Simulation summary

Compound; Symmetry; Case; Theory; Remark; Formation energy [eV]
Co2CuAl2; R-3m; neutral Va(Cu), 35-atom cell, from the pure elements; DFT-r2SCAN; -; 1.60
TiRh4Al5; P4/mmm; neutral Va(Al) (site 3 of 3), 40-atom cell, from the pure elements; MACE-MPA-0 (machine-learned potential); -; 2.70
Ca3InNSb2; Immm; neutral Sb(In), 35-atom cell, from the pure elements; DFT-HSE06; doubtful: it includes the strain energy of another functional's geometry; 0.60
Zr3Au2Al; I41/amd; neutral Al(Au), 48-atom cell, from the pure elements; DFT-r2SCAN; -; -0.11
Y3Ru2Al9; Immm; neutral Al(Y) (17-fold site), 28-atom cell, from the pure elements; PET-OMat-S (machine-learned potential); -; 2.25
Ti3Co2Ga3; P31m; neutral Ga-on-Ti antisite, 24-atom cell, from the pure elements; DFT-PBEsol; -; 1.37
Ga8P3As3Sb2; Amm2; neutral Va(Ga) (next to 4 P), 32-atom cell, from the pure elements; DFT (LDA); doubtful: it includes the strain energy of another functional's geometry; 3.74
Ca3Mg2Al; P2/m; neutral Mg vacancy (next to 8 Ca and 6 Mg), 48-atom cell, from the pure elements; PET-OMat-S (machine-learned potential); -; 0.75